Computed values

tetragonal ScCoBN in No. 129, In(Sc), substituted fraction x = 1/8
functional: mBEEF
energy of substitution: 5.00 eV

Zr5Sb3P in P63/mcm, neutral Sb-on-Zr antisite (17-fold site), 36-atom cell
functional: HSE06
density of states within about 0.4 eV of the Fermi energy: 0.449 states/eV per atom

tetragonal K2CdGeO4 in No. 82, In(Ge), substituted fraction x = 1/4
functional: r2SCAN
net spin magnetic moment per cell: 1 μ_B
highest spin moment of any atom: 0.174 μ_B

La2Pt3NiAl4 in P-4m2, neutral Pt interstitial, 30-atom cell
functional: LDA
density of states within about 0.4 eV of the Fermi energy: 0.670 states/eV per atom